{"formula": "CoPtSe4 (cobalt platinum selenide)", "sg": "P1", "xc": "rVV10", "ΔHf [eV atom⁻¹]": -0.31}
{"formula": "Ge7Si9", "sg": "Cm", "case": "P substituting for Si (site 9 of 9), 1 in 27", "xc": "DFT-r2SCAN", "remark": "doubtful: the k-mesh, or the interpolation on it, may be too coarse", "cell parameter a [Å]": 12.96, "b [Å]": 3.927, "c-axis length [Å]": 13.49}